First-principles data

Calculations on substitutional Pb on the Ag site (site 3 of 3) in triclinic Cu3Ag3P2S8 (space group P1) (substitution level 1/6) with BLYP yield a total spin moment ms of the cell of 0.994 μ_B and a largest atomic spin magnetic moment of 0.166 μ_B. With WC, we obtain for substitutional vanadium on the W site in tetragonal ordered Mo0.5W0.5O3 (space group P4mm) (substitution level 1/4) (remark: doubtful) a total spin moment ms of the cell of 0.001 μ_B and a largest atomic spin magnetic moment of 0.000 μ_B. Calculations on substitutional Sn on the Nb site (6-fold site) in hexagonal perovskite Nb4Ba5O15 (substitution level 1/4) with N12 yield a total spin moment ms of the cell of 0.999 μ_B and a largest atomic spin magnetic moment of 0.174 μ_B. Calculations on a neutral vacant B site (site 1 of 2) in monoclinic PrCa4B3O10 (space group Cm) (simulation box of 36 atoms) with r2SCAN yield a total spin moment ms of the cell of 3 μ_B and a largest atomic spin magnetic moment of 1.754 μ_B. With MS-B86bl, we obtain for a neutral vacant In site in tetragonal In2CuLiSe4 (space group I-42m) (simulation box of 32 atoms) a total spin moment ms of the cell of 2.904 μ_B and a largest atomic spin magnetic moment of 0.238 μ_B. With r2SCAN, we obtain for a neutral Cr vacancy in MnCr2S4 (space group P-1) (28-atom cell) (remark: doubtful: the moment doesn't fit the electron count, so bands are partly filled on this k-mesh) a total spin moment ms of the cell of 2.401 μ_B and a largest atomic spin magnetic moment of 3.906 μ_B. Calculations on substitutional Nb on the Ti site (site 3 of 3) in layered Ti3Li2O7 (substitution level 1/12) with r2SCAN (remark: doubtful) yield a total spin moment ms of the cell of 0.333 μ_B and a largest atomic spin magnetic moment of 0.193 μ_B. Calculations on substitutional Sb on the S site (site 2 of 4) in wurtzite-kesterite ZnAg2SiS4 (substitution level 1/16) with PBEsol+D3(BJ) yield a total spin moment ms of the cell of 1 μ_B and a largest atomic spin magnetic moment of 0.445 μ_B.